First-principles data

Na7O2Cl3 [I4/mmm] by r2SCAN -> E_f -1.56 eV/atom
BaSiAs2 [#15] by r2SCAN -> E_f -0.76 eV/atom
B2SeS [P3m1] by rev-vdW-DF2 -> E_f -0.28 eV/atom
Cs2Ag2IBr3 [#38] by r²SCAN+rVV10 -> E_f -1.20 eV/atom
Bi2Si6O15 [P63/m] by PBE0 -> E_f -2.55 eV/atom
TiIrPt2 [P4/nmm] by r2SCAN -> E_f -0.75 eV/atom
Sr3ScRhO6 [#167] by LDA -> E_f -2.96 eV/atom
AcCuSi [#194] by PBEsol -> E_f -0.54 eV/atom
RbNaMg2H6 [P4/mmm] by r2SCAN -> E_f -0.30 eV/atom
NiRh2Te6 [#162] by r2SCAN -> E_f -0.38 eV/atom
Sr11Te9Cl4 [#166] by r²SCAN+rVV10 -> E_f -2.25 eV/atom
Tl3GaS3 [#15] by optB86b-vdW -> E_f -0.52 eV/atom